Relaxed structures from a DFT study of Si on Hf's site near the interface of orthorhombic Hf0.5Zr0.5O2(100) on amorphous SiO2

They can include metastable forms and reference structures, such as a clean host or a free molecule. Learned potentials proposed many of the starting structures, and made any amorphous part.

A periodic cell (Hf24O174Si38Zr25, charge +1, net moment 1 μB), relaxed in r2SCAN:
261
Lattice="11.3069 0 0 0.0483 11.343 0 0 0 25.8547" pbc="T T T"
O 9.667 8.028 0.008
O 2.861 6.036 0.146
O 11.162 10.295 0.056
O 4.933 7.691 0.224
O 6.723 1.1 0.251
O 9.287 1.912 0.278
O 0.319 6.816 0.3
O 7.25 8.89 0.259
O 2.424 10.938 0.334
O 4.856 4.143 0.438
Zr 2.385 1.878 0.899
Zr 9.093 4.158 0.912
Hf 1.073 5.012 0.909
Hf 3.518 9.303 1.017
Zr 11.265 8.621 1.212
Zr 4.622 5.886 1.288
Zr 6.802 10.698 1.308
Hf 10.455 0.635 1.414
Hf 5.893 2.804 1.391
Hf 8.22 7.434 1.394
O 4.213 1.611 1.737
O 10.907 3.723 1.797
O 8.747 10.823 1.806
O 6.58 6.243 1.855
O 1.844 8.444 1.86
O 0.915 1.111 2.441
O 2.024 3.442 2.423
O 7.687 3.362 2.398
O 5.28 10.122 2.427
O 3.179 5.618 2.647
O 8.89 5.652 2.561
O 9.866 7.983 2.579
O 4.156 7.952 2.667
O 10.978 10.268 2.698
O 6.389 1.125 2.903
O 0.682 6.165 2.921
O 5.281 4.08 3.037
O 7.45 8.748 2.963
O 2.935 10.697 2.968
O 9.792 1.67 3.095
Zr 4.437 0.509 3.541
Zr 0.25 2.908 3.591
Zr 7.048 5.182 3.628
Zr 2.417 7.36 3.612
Zr 9.205 9.751 3.763
Hf 8.014 1.879 3.987
Hf 3.409 4.1 3.982
Hf 10.295 6.316 4.022
Hf 5.64 8.678 4.003
Hf 1.194 10.902 3.976
O 3.449 2.015 4.432
O 10.323 4.263 4.498
O 5.808 6.58 4.484
O 1.225 8.82 4.484
O 8.002 11.214 4.597
O 0.492 1.317 5.019
O 7.4 3.603 4.991
O 2.825 5.836 5.131
O 9.557 8.118 5.065
O 5.13 10.554 5.076
O 1.656 3.601 5.199
O 8.457 5.847 5.213
O 3.966 8.184 5.265
O 10.693 10.409 5.272
O 0.218 6.54 5.702
O 6.955 8.877 5.697
O 2.474 11.107 5.67
O 6.231 1.958 5.796
O 9.185 2.022 5.77
O 4.646 4.136 5.78
Zr 2.215 1.825 6.241
Zr 4.593 6.416 6.311
Zr 0.085 8.647 6.28
Zr 9.081 4.074 6.356
Zr 6.865 11.011 6.414
Hf 10.35 0.64 6.644
Hf 8.125 7.462 6.595
Hf 3.652 9.74 6.634
Si 5.221 2.936 6.735
Hf 1.381 5.149 6.664
O 4.144 1.734 7.113
O 6.439 6.208 7.099
O 1.949 8.586 7.127
O 10.969 3.976 7.159
O 8.701 10.79 7.179
O 0.837 1.115 7.582
O 9.921 7.961 7.644
O 3.199 5.631 7.71
O 5.413 10.208 7.682
O 8.798 5.746 7.827
O 4.299 7.975 7.843
O 11.061 10.214 7.836
O 2.019 3.372 7.9
O 7.859 3.431 7.906
O 6.605 0.979 8.125
O 5.292 3.708 8.22
O 0.786 6.266 8.335
O 7.54 8.552 8.339
O 3.091 10.854 8.369
O 9.818 1.671 8.463
Zr 7.034 5.162 8.878
Zr 2.535 7.433 8.893
Zr 9.258 9.737 8.926
Zr 4.809 0.602 9.048
Zr 0.182 2.876 8.955
Hf 10.24 6.431 9.188
Hf 1.244 10.821 9.155
Hf 5.738 8.665 9.306
Hf 7.948 1.938 9.376
Hf 3.405 4.02 9.378
O 5.712 6.551 9.649
O 1.242 8.763 9.653
O 10.341 4.36 9.818
O 3.561 1.963 9.979
O 0.691 1.217 10.097
O 8.37 11.256 10.056
O 9.635 8.156 10.245
O 2.738 5.82 10.26
O 5.171 10.428 10.303
O 8.439 5.968 10.385
O 10.773 10.379 10.382
O 7.287 3.708 10.468
O 3.924 8.181 10.525
O 1.655 3.553 10.595
O 6.214 1.431 10.683
O 7.052 8.934 10.943
O 4.702 4.274 10.969
O 0.03 6.555 11.019
O 2.307 10.83 11.124
O 9.195 2.218 11.162
Zr 4.49 6.386 11.432
Zr 2.213 1.534 11.53
Zr 9.062 4.281 11.513
Zr 0.178 8.672 11.475
Hf 9.996 0.404 11.679
Zr 6.79 10.942 11.74
Hf 8.275 7.55 11.846
Hf 1.254 5.276 11.866
Hf 5.939 3.038 12.14
O 6.415 6.377 12.149
O 1.882 8.224 12.288
Hf 3.409 9.503 12.328
O 10.901 3.997 12.506
O 0.3 1.482 12.596
O 8.496 11.124 12.666
O 3.042 5.809 12.834
O 9.919 8.192 12.893
O 3.521 0.992 12.971
O 8.804 5.811 13.005
O 11.003 10.336 12.955
O 5.212 10.388 13.134
O 6.125 1.278 13.188
O 4.647 7.76 13.162
O 1.915 3.284 13.259
O 7.481 3.811 13.258
Si 0.302 2.867 13.409
O 7.317 8.303 13.518
O 4.544 3.456 13.552
Si 6.134 7.251 13.563
Si 4.829 0.507 13.82
O 0.827 5.88 13.772
Si 10.359 9.29 14.036
Si 7.837 5.161 14.168
O 2.728 9.877 14.168
Si 2.308 6.141 14.326
Si 3.18 3.523 14.381
O 6.51 6.04 14.616
O 0.336 8.719 14.818
O 11.042 2.681 14.859
O 9.224 9.607 15.139
O 2.906 4.897 15.178
O 2.577 7.461 15.19
Si 1.903 8.943 15.185
O 4.769 0.671 15.441
O 2.876 2.354 15.459
O 8.713 4.987 15.505
O 0.366 0.289 15.96
Si 11.066 1.763 16.193
Si 4.101 1.842 16.381
O 5.058 3.161 16.544
O 9.532 7.358 16.454
O 9.515 1.571 16.6
Si 9.231 8.948 16.638
Si 9.426 5.773 16.745
O 1.813 9.565 16.696
O 10.823 5.015 17.061
Si 0.567 10.501 17.141
O 0.557 2.63 17.3
O 7.501 3.076 17.325
O 7.809 9.154 17.436
O 10.477 9.682 17.394
Si 6.042 3.58 17.764
O 3.647 1.418 17.881
Si 8.703 2.166 17.863
Si 11.099 3.804 18.119
O 8.645 5.572 18.128
O 6.102 5.155 18.168
O 0.818 0.005 18.489
O 8.073 0.943 18.695
O 9.748 3.088 18.702
Si 7.091 8.918 18.902
Si 7.345 5.81 19.022
O 5.559 2.735 19.055
O 5.475 9.067 19.177
Si 4.234 1.856 19.348
O 0.683 4.318 19.338
O 7.321 7.383 19.309
O 1.26 6.91 19.67
O 7.798 9.958 19.92
Si 8.445 0.066 19.995
Si 0.316 10.962 19.96
O 4.661 0.527 20.135
O 0.563 9.386 20.06
O 10.07 11.258 20.097
O 3.286 2.682 20.391
O 7.484 5.061 20.442
Si 1.161 5.446 20.358
O 3.092 8.722 20.392
Si 1.553 8.242 20.551
Si 4.697 8.797 20.597
O 2.637 5.134 20.91
O 0.998 0.459 21.112
O 5.086 4.377 21.205
O 7.976 0.879 21.288
O 5.207 7.448 21.346
Si 3.569 3.936 21.412
Si 4.662 0.16 21.716
Si 6.588 4.62 21.708
O 0.178 5.533 21.652
O 5.06 9.937 21.698
O 1.086 7.951 22.084
O 7.213 3.256 22.29
O 3.243 0.402 22.396
Si 7.211 1.657 22.44
Si 1.672 0.661 22.546
O 5.713 1.07 22.538
O 6.502 5.775 22.849
Si 0.446 6.641 22.809
Si 5.472 7.029 22.888
O 3.36 3.708 23.012
O 1.38 2.147 23.129
O 4.089 6.692 23.646
O 10.393 6.821 23.665
O 1.17 10.936 23.653
O 8.023 1.369 23.821
O 6.173 8.232 23.751
O 1.596 6.215 23.853
Si 2.487 2.88 24.095
Si 2.815 6.957 24.636
O 3.291 1.77 24.939
O 2.648 8.489 25.134
Si 10.171 6.487 25.247
Si 5.872 8.715 25.243
Si 1.105 11.113 25.239
Si 7.893 1.92 25.303
O 1.842 3.615 25.454
O 10.662 4.837 25.493
O 7.404 3.428 25.636
O 5.196 10.138 25.637
O 0.563 1.246 25.758
O 8.617 5.946 25.799

A periodic cell (Hf24O174Si38Zr25, charge +2), relaxed in r2SCAN:
261
Lattice="11.3069 0 0 0.0483 11.343 0 0 0 25.8547" pbc="T T T"
O 9.669 7.997 0
O 11.16 10.271 0.048
O 2.874 6.017 0.099
O 6.705 1.098 0.151
O 4.931 7.674 0.194
O 7.251 8.855 0.249
O 9.284 1.887 0.27
O 0.341 6.807 0.284
O 2.426 10.907 0.331
O 4.891 4.154 0.353
Zr 2.372 1.83 0.926
Zr 9.104 4.125 0.903
Hf 1.095 5.024 0.915
Hf 3.515 9.244 0.946
Zr 11.251 8.6 1.203
Zr 6.807 10.71 1.233
Hf 5.889 2.798 1.307
Zr 4.632 5.862 1.251
Hf 10.438 0.608 1.406
Hf 8.209 7.4 1.382
O 4.201 1.649 1.805
O 10.932 3.714 1.805
O 6.571 6.231 1.835
O 8.75 10.762 1.753
O 1.841 8.463 1.862
O 7.636 3.333 2.335
O 0.884 1.082 2.446
O 5.292 10.078 2.379
O 2.033 3.356 2.521
O 3.1 5.603 2.553
O 8.886 5.607 2.576
O 9.859 7.945 2.569
O 6.447 1.024 2.746
O 4.139 7.915 2.651
O 10.972 10.238 2.692
O 0.664 6.18 2.927
O 5.234 4.099 2.968
O 7.45 8.675 2.983
O 2.947 10.776 2.994
O 9.764 1.662 3.09
Zr 4.555 0.413 3.487
Zr 0.197 2.889 3.607
Zr 7.055 5.134 3.627
Zr 2.391 7.354 3.602
Zr 9.191 9.712 3.73
Hf 3.373 4.15 3.915
Hf 7.948 1.849 3.972
Hf 10.269 6.307 4.028
Hf 5.632 8.588 3.977
Hf 1.183 10.889 3.958
O 10.375 4.287 4.546
O 5.782 6.524 4.501
O 1.252 8.834 4.498
O 8.017 11.144 4.568
O 3.801 2.072 4.653
O 7.468 3.602 4.878
O 0.477 1.291 5.026
O 5.064 10.397 5.025
O 2.804 5.777 5.088
O 9.555 8.114 5.074
O 1.719 3.498 5.234
O 8.438 5.869 5.243
O 3.931 8.094 5.271
O 10.686 10.394 5.259
O 6.141 1.492 5.444
O 4.804 4.104 5.729
O 0.227 6.564 5.7
O 6.921 8.824 5.703
O 2.483 11.136 5.666
O 9.118 2.007 5.766
Si 4.93 2.495 5.854
Zr 2.104 1.743 6.346
Zr 4.599 6.344 6.305
Zr 0.05 8.656 6.274
Zr 8.923 4.058 6.351
Zr 6.829 10.948 6.362
Hf 10.256 0.604 6.602
Hf 1.274 5.095 6.613
Hf 8.114 7.452 6.608
Hf 3.621 9.685 6.59
O 1.914 8.598 7.141
O 4.133 1.949 7.173
O 10.859 3.967 7.151
O 6.405 6.205 7.179
O 8.667 10.764 7.163
O 0.702 1.093 7.596
O 5.336 10.216 7.644
O 3.149 5.52 7.668
O 9.905 7.964 7.654
O 11.022 10.205 7.843
O 1.828 3.322 7.933
O 7.632 3.502 7.947
O 8.792 5.755 7.859
O 4.258 7.941 7.853
O 6.574 0.976 8.096
O 0.777 6.231 8.332
O 7.516 8.583 8.349
O 3.035 10.961 8.298
O 9.689 1.698 8.42
Zr 2.486 7.423 8.866
Zr 9.224 9.754 8.937
Zr 4.771 0.651 8.989
Zr 11.292 2.855 8.971
Zr 7.066 5.269 9.005
Hf 1.211 10.826 9.149
Hf 10.235 6.468 9.194
Hf 3.11 4.008 9.322
Hf 5.71 8.72 9.29
Hf 7.858 1.969 9.373
O 5.175 4.084 9.373
O 5.742 6.678 9.731
O 1.228 8.761 9.651
O 10.3 4.41 9.831
O 3.485 1.982 9.967
O 0.663 1.232 10.088
O 8.339 11.279 10.052
O 2.744 5.84 10.275
O 9.62 8.186 10.262
O 5.169 10.494 10.258
O 8.452 6.016 10.433
O 10.755 10.397 10.387
O 3.895 8.26 10.532
O 7.344 3.741 10.581
O 6.204 1.473 10.701
O 1.577 3.586 10.653
O 4.806 4.235 10.812
O 11.329 6.576 11.032
O 7.023 8.961 10.966
O 9.259 2.243 11.113
O 2.261 10.834 11.12
Zr 4.471 6.526 11.429
Zr 2.197 1.531 11.531
Zr 0.167 8.698 11.485
Zr 9.095 4.309 11.558
Hf 9.994 0.425 11.685
Zr 6.788 10.941 11.717
Hf 1.244 5.318 11.908
Hf 8.258 7.582 11.885
Hf 6.055 2.996 12.215
O 6.375 6.346 12.188
O 1.878 8.239 12.295
Hf 3.37 9.563 12.36
O 0.3 1.499 12.602
O 10.912 4.026 12.555
O 8.482 11.157 12.66
O 3.063 5.824 12.82
O 9.919 8.206 12.906
O 3.525 0.948 12.961
O 8.784 5.837 13.033
O 11.001 10.347 12.965
O 5.223 10.378 13.121
O 6.137 1.27 13.235
O 4.645 7.783 13.18
O 1.93 3.294 13.259
O 7.551 3.784 13.348
Si 0.321 2.877 13.429
O 4.526 3.508 13.392
Si 6.12 7.226 13.6
O 7.299 8.286 13.55
Si 4.829 0.477 13.834
O 0.869 5.891 13.818
Si 10.374 9.297 14.055
Si 7.862 5.17 14.225
O 2.721 9.899 14.201
Si 3.216 3.54 14.339
Si 2.362 6.157 14.339
O 6.51 6.023 14.655
O 0.354 8.715 14.822
O 11.079 2.685 14.878
O 2.999 4.91 15.156
O 2.617 7.476 15.203
Si 1.911 8.945 15.219
O 9.235 9.606 15.15
O 2.95 2.365 15.41
O 4.775 0.639 15.45
O 8.754 5.013 15.543
O 0.409 0.285 15.968
Si 11.105 1.757 16.205
Si 4.137 1.84 16.38
O 5.12 3.141 16.517
O 9.575 7.37 16.489
O 9.552 1.567 16.595
Si 9.246 8.955 16.657
O 1.817 9.551 16.729
Si 9.475 5.787 16.788
O 10.869 5.017 17.083
Si 0.581 10.508 17.165
O 0.604 2.627 17.301
O 7.543 3.069 17.336
O 7.814 9.153 17.431
O 10.483 9.706 17.406
Si 6.08 3.572 17.759
O 3.654 1.443 17.874
Si 8.743 2.153 17.863
Si 11.142 3.792 18.129
O 6.141 5.149 18.146
O 8.692 5.571 18.165
O 0.829 0.021 18.506
O 8.116 0.913 18.668
O 9.792 3.07 18.705
Si 7.098 8.913 18.898
O 5.568 2.741 19.047
Si 7.367 5.805 19.025
O 5.483 9.071 19.164
O 0.735 4.295 19.344
O 7.326 7.378 19.3
Si 4.242 1.867 19.351
O 1.292 6.895 19.668
O 7.814 9.944 19.916
Si 8.467 0.049 19.983
Si 0.335 10.958 19.977
O 4.666 0.534 20.134
O 0.587 9.382 20.051
O 10.088 11.24 20.126
O 3.295 2.685 20.401
O 7.489 5.051 20.441
Si 1.179 5.435 20.363
O 3.106 8.717 20.397
Si 1.569 8.232 20.548
Si 4.711 8.795 20.585
O 2.636 5.127 20.967
O 1.021 0.457 21.126
O 7.975 0.89 21.246
O 5.094 4.367 21.215
O 5.231 7.442 21.318
Si 3.579 3.926 21.44
O 0.157 5.53 21.626
Si 4.681 0.156 21.713
Si 6.599 4.609 21.708
O 5.077 9.933 21.688
O 1.085 7.939 22.078
O 7.227 3.25 22.293
O 3.269 0.397 22.412
Si 7.233 1.65 22.418
O 5.737 1.058 22.54
Si 1.697 0.65 22.558
O 6.515 5.766 22.845
Si 0.435 6.626 22.788
Si 5.487 7.018 22.858
O 3.39 3.683 23.045
O 1.41 2.126 23.172
O 4.091 6.69 23.602
O 10.392 6.798 23.659
O 6.188 8.216 23.727
O 1.188 10.913 23.653
O 8.082 1.352 23.776
O 1.591 6.18 23.822
Si 2.522 2.858 24.132
Si 2.814 6.925 24.584
O 3.323 1.751 24.99
O 2.642 8.459 25.099
Si 7.914 1.912 25.249
Si 10.18 6.462 25.239
Si 5.886 8.69 25.215
Si 1.103 11.088 25.234
O 1.866 3.581 25.508
O 10.685 4.821 25.502
O 7.437 3.422 25.578
O 5.204 10.115 25.597
O 0.563 1.218 25.764
O 8.631 5.911 25.802

A periodic cell (Hf24O174Si38Zr25, charge +2), relaxed in HSE06:
261
Lattice="11.3069 0 0 0.0483 11.343 0 0 0 25.8547" pbc="T T T"
O 9.663 7.98 0.011
O 2.863 5.997 0.128
O 11.17 10.261 0.065
O 4.952 7.645 0.212
O 7.258 8.855 0.243
O 9.284 1.899 0.307
O 0.31 6.774 0.307
O 2.425 10.917 0.331
O 6.74 1.052 0.353
O 4.848 4.091 0.522
Zr 2.401 1.84 0.898
Hf 1.07 4.968 0.902
Zr 9.089 4.129 0.951
Hf 3.511 9.274 0.991
Zr 11.257 8.579 1.202
Zr 4.607 5.859 1.267
Zr 6.806 10.606 1.326
Hf 10.466 0.6 1.406
Hf 8.219 7.397 1.392
Hf 5.891 2.755 1.488
O 4.199 1.578 1.787
O 10.892 3.717 1.836
O 6.557 6.222 1.903
O 1.827 8.435 1.856
O 8.738 10.825 1.851
O 0.911 1.097 2.442
O 2.008 3.428 2.435
O 5.267 10.129 2.442
O 7.703 3.343 2.52
O 3.176 5.616 2.635
O 8.86 5.641 2.579
O 4.143 7.939 2.64
O 9.853 7.967 2.573
O 10.979 10.234 2.685
O 0.679 6.174 2.939
O 7.435 8.775 2.916
O 6.354 1.136 3.025
O 2.929 10.677 2.976
O 9.811 1.616 3.113
O 5.284 4.066 3.1
Zr 4.41 0.47 3.596
Zr 0.256 2.886 3.597
Zr 6.999 5.173 3.621
Zr 2.402 7.36 3.591
Zr 9.217 9.73 3.743
Hf 8.06 1.778 4.015
Hf 3.382 4.12 3.984
Hf 10.294 6.278 4.02
Hf 5.61 8.657 3.962
Hf 1.187 10.885 3.964
O 3.506 2.053 4.455
O 10.334 4.241 4.512
O 5.782 6.558 4.483
O 1.237 8.811 4.501
O 8.025 11.146 4.674
O 0.525 1.312 5.016
O 2.786 5.878 5.122
O 9.537 8.083 5.056
O 5.196 10.526 5.105
O 7.208 3.49 5.165
O 1.666 3.597 5.21
O 8.428 5.741 5.227
O 3.963 8.198 5.244
O 10.708 10.391 5.26
O 6.954 8.735 5.623
O 2.541 11.158 5.611
O 0.182 6.543 5.718
O 9.207 2.06 5.752
O 6.403 2.476 5.785
O 4.583 4.276 5.815
Zr 2.257 1.836 6.238
Zr 4.582 6.462 6.312
Zr 0.082 8.638 6.277
Zr 9.134 4.057 6.407
Hf 10.399 0.662 6.628
Hf 8.161 7.382 6.584
Hf 3.627 9.755 6.617
Zr 6.966 10.585 6.552
Hf 1.397 5.175 6.664
Si 5.182 3.131 6.788
O 4.233 1.839 7.059
O 6.436 6.255 7.125
O 1.939 8.625 7.127
O 10.981 4.023 7.183
O 8.81 10.866 7.202
O 0.86 1.16 7.561
O 9.9 7.989 7.649
O 3.185 5.684 7.706
O 5.328 10.212 7.709
O 8.799 5.771 7.845
O 4.28 7.995 7.833
O 11.108 10.234 7.821
O 2.034 3.403 7.9
O 7.857 3.475 7.907
O 6.626 0.951 8.045
O 7.492 8.85 8.135
O 5.288 3.834 8.264
O 0.794 6.312 8.324
O 3.088 10.97 8.304
O 9.85 1.738 8.424
Zr 7.036 5.191 8.912
Zr 2.531 7.456 8.891
Zr 9.325 9.778 8.917
Zr 4.845 0.645 8.997
Zr 0.204 2.893 8.956
Hf 10.265 6.444 9.206
Hf 1.28 10.843 9.156
Hf 7.953 1.937 9.329
Hf 5.718 8.713 9.312
Hf 3.387 4.055 9.411
O 5.764 6.622 9.652
O 1.258 8.791 9.654
O 10.376 4.387 9.829
O 3.602 2.002 9.983
O 8.416 11.284 10.035
O 0.733 1.25 10.068
O 9.632 8.181 10.22
O 2.741 5.864 10.263
O 5.186 10.484 10.272
O 7.304 3.727 10.449
O 8.458 5.978 10.382
O 10.797 10.408 10.375
O 3.939 8.217 10.505
O 6.243 1.455 10.623
O 1.675 3.577 10.604
O 7.082 8.966 10.871
O 4.723 4.345 10.957
O 0.044 6.592 11.018
O 9.205 2.242 11.126
O 2.323 10.862 11.1
Zr 4.49 6.433 11.428
Zr 2.229 1.55 11.518
Zr 9.071 4.286 11.505
Zr 0.18 8.699 11.473
Hf 9.982 0.423 11.671
Zr 6.788 10.974 11.705
Hf 8.275 7.571 11.833
Hf 1.251 5.297 11.882
Hf 5.942 3.07 12.107
O 6.409 6.416 12.133
O 1.878 8.271 12.271
Hf 3.399 9.546 12.355
O 10.9 4.009 12.511
O 0.313 1.5 12.552
O 8.472 11.16 12.64
O 3.048 5.841 12.822
O 9.924 8.205 12.872
O 10.977 10.348 12.944
O 3.506 0.963 12.959
O 8.8 5.827 12.981
O 6.11 1.299 13.122
O 4.648 7.791 13.142
O 5.233 10.412 13.105
O 7.471 3.844 13.228
O 1.908 3.292 13.263
Si 0.299 2.864 13.401
O 4.526 3.446 13.502
Si 6.136 7.287 13.545
O 7.311 8.344 13.473
Si 4.837 0.526 13.795
O 0.847 5.887 13.775
Si 10.355 9.294 14.031
Si 7.833 5.189 14.15
O 2.733 9.885 14.187
Si 2.327 6.151 14.325
Si 3.187 3.527 14.369
O 6.515 6.082 14.592
O 11.007 2.631 14.828
O 0.342 8.729 14.794
O 9.22 9.593 15.133
O 2.936 4.905 15.159
O 2.582 7.471 15.188
Si 1.899 8.947 15.195
O 4.796 0.693 15.41
O 2.896 2.359 15.443
O 8.697 5.003 15.487
O 0.342 0.278 15.969
Si 11.036 1.749 16.188
Si 4.119 1.846 16.367
O 9.52 7.354 16.449
O 5.07 3.163 16.534
O 9.493 1.561 16.616
Si 9.22 8.94 16.638
Si 9.41 5.774 16.741
O 1.795 9.562 16.7
O 10.804 5.015 17.05
Si 0.548 10.494 17.148
O 0.537 2.636 17.266
O 7.496 3.068 17.344
O 7.801 9.146 17.437
O 10.466 9.668 17.389
Si 6.037 3.579 17.767
O 3.657 1.409 17.857
Si 8.698 2.165 17.886
Si 11.093 3.804 18.102
O 8.626 5.571 18.118
O 6.093 5.151 18.169
O 0.841 11.338 18.497
O 9.752 3.094 18.7
O 8.081 0.963 18.751
Si 7.08 8.91 18.902
O 5.539 2.734 19.048
Si 7.334 5.807 19.021
O 5.462 9.045 19.171
Si 4.224 1.845 19.331
O 0.688 4.306 19.315
O 7.317 7.378 19.31
O 1.258 6.883 19.669
O 7.768 9.96 19.918
Si 8.441 0.051 20.028
O 0.569 9.361 20.048
Si 0.304 10.931 19.966
O 4.641 0.515 20.12
O 10.06 11.205 20.118
Si 1.159 5.419 20.35
O 3.276 2.663 20.378
O 7.466 5.05 20.438
O 3.083 8.684 20.399
Si 1.544 8.212 20.548
Si 4.685 8.777 20.588
O 2.629 5.104 20.91
O 0.982 0.424 21.123
O 5.078 4.339 21.231
O 5.202 7.435 21.341
O 8.008 0.838 21.353
Si 3.557 3.905 21.408
O 0.176 5.5 21.645
Si 4.648 0.146 21.697
Si 6.584 4.595 21.705
O 5.037 9.924 21.683
O 1.054 7.924 22.076
O 7.22 3.235 22.287
O 3.236 0.391 22.393
Si 1.664 0.625 22.547
O 5.703 1.054 22.514
Si 7.202 1.639 22.458
O 6.497 5.754 22.843
Si 0.432 6.609 22.799
Si 5.471 7.007 22.873
O 3.328 3.667 23.007
O 1.359 2.097 23.154
O 4.092 6.672 23.642
O 10.385 6.759 23.673
O 6.17 8.211 23.738
O 1.177 10.896 23.659
O 1.588 6.203 23.846
O 7.955 1.369 23.878
Si 2.472 2.841 24.095
Si 2.816 6.924 24.62
O 3.287 1.749 24.956
O 2.66 8.451 25.14
Si 5.877 8.676 25.228
Si 1.106 11.085 25.237
Si 10.166 6.438 25.253
Si 7.868 1.891 25.367
O 1.832 3.571 25.466
O 10.643 4.791 25.525
O 5.206 10.091 25.657
O 0.566 1.21 25.769
O 7.378 3.388 25.751
O 8.614 5.901 25.826
